## IrO3 [R-3c]
DFT-r2SCAN results
theoretical density: 9.37 g/cm³
signed distance to the hull of all other phases (positive above): 110 meV atom⁻¹
E_coh per atom: 4.52 eV per atom
Fermi-level density of states: 0.44 per eV per atom

## hexagonal Ba2BeGe3 [No. 191]
r2SCAN+rVV10 results
ΔH_f: -0.55 eV per atom

## tetragonal NaVAs [No. 129]
r2SCAN+rVV10 results
volume: 19.0 A^3/atom

## monoclinic Na7Mn2Cl9F2 [No. 12], temperature: 800
PET-OMat, by heating in classical dynamics results
transition temperature T_tr for the first symmetry change of the mean structure (uMLIP molecular dynamics): 275 K

## rhombohedral Li2Cd(CO3)2 [No. 148]
r2SCAN+D4 results
volume: 10.2 A^3/atom

## trigonal HgTa2O6 [No. 162]
DFT-HSE06 results
magnetic moment: 0.00 μB per atom

## tetragonal YAgS2 [No. 109]
DFT-HSE06 results
theoretical E_g: 1.88 eV

## MnCrF5 [C2/c]
r2SCAN+U results
remark: the magnetic order is undecided
magnetic moment: 1.14 μB per atom